{"compound": "Nb2MoW5", "space_group": "Immm", "method": "r2SCAN", "near-Fermi-level density of states (DOS, window half-width ≈ 0.4 eV) [states/eV per atom]": 0.407, "E_mix (ref. NbMo₃ and NbW₃, both Immm) [meV per atom]": 10.61}
{"compound": "ordered Mg₂Si₀.₅Ge₀.₅", "space_group": "P4/mmm, #123", "method": "r2SCAN", "bulk elastic modulus [GPa]": 58}